{"compound": "AlGa4InSb6", "space_group": "P2", "system": "neutral interstitial In, 24-atom cell, μi = μi(pure element)", "method": "HSE06 hybrid DFT", "remark": "doubtful: it includes the strain energy of another functional's geometry", "formation energy [eV]": 2.70}
{"compound": "BiTl2YS4", "space_group": "P2/m", "system": "neutral S on the Bi site, 32-atom cell, μi = μi(pure element)", "method": "r2SCAN meta-GGA", "formation energy [eV]": 2.86}
{"compound": "Zr5Sb3P", "space_group": "P63/mcm", "system": "neutral Sb-on-Zr antisite (17-fold site), 36-atom cell, from the pure elements", "method": "PET-OMAD-S (machine-learned potential)", "formation energy [eV]": 3.47}
{"compound": "Al4Pt3TiY2", "space_group": "P-4m2", "system": "neutral Y on the Pt site (5-fold site), 30-atom cell, μi = μi(pure element)", "method": "r2SCAN meta-GGA", "formation energy [eV]": 4.83}
{"compound": "Sn4TiS2Se8", "space_group": "P3m1", "system": "neutral Se on the S site (site 1 of 2), 60-atom cell, μi = μi(pure element)", "method": "DFT-LDA", "remark": "doubtful: it includes the strain energy of another functional's geometry", "formation energy [eV]": 0.17}
{"compound": "Ni5Ta2", "space_group": "C2/c", "system": "neutral interstitial Ta, Ni-rich case, periodic cell with 28 atoms", "method": "DFT (PBEsol)", "formation energy [eV]": 6.01}
{"compound": "Rh7Ta", "space_group": "Fm-3m", "system": "neutral O interstitial defect, Rh-rich case, periodic cell with 32 atoms", "method": "MS-PBEl", "remark": "doubtful: it includes the strain energy of another functional's geometry", "formation energy [eV]": 0.94}
{"compound": "In2AlP3", "space_group": "Pm", "system": "neutral P vacancy (site 6 of 6), 24-atom cell, from the pure elements", "method": "DFT-LDA", "remark": "doubtful: it includes the strain energy of another functional's geometry", "formation energy [eV]": 3.20}
{"compound": "ordered HfSe1.5Te0.5", "space_group": "Pm", "system": "neutral O interstitial defect, 24-atom cell, μi = μi(pure element)", "method": "MACE-MPA-0 (machine-learned potential)", "remark": "doubtful: it includes the strain energy of another functional's geometry", "formation energy [eV]": -2.28}
{"compound": "Y2Sc4InN7", "space_group": "C2/m", "system": "neutral N vacancy (next to 5 Sc and 1 Y), 42-atom cell, from the pure elements", "method": "BEEF-vdW", "remark": "doubtful: it includes the strain energy of another functional's geometry", "formation energy [eV]": 3.45}
{"compound": "AlPt4Sc2Si3", "space_group": "P-4m2", "system": "neutral Si on the Sc site, 40-atom cell, μi = μi(pure element)", "method": "MS-PBEl", "remark": "doubtful: it includes the strain energy of another functional's geometry", "formation energy [eV]": 4.25}
{"compound": "AlZn4Sr2Ge3", "space_group": "P-4m2", "system": "neutral Zn vacancy (site 3 of 3), 30-atom cell, μi = μi(pure element)", "method": "r²SCAN+D3(BJ)", "formation energy [eV]": 0.88}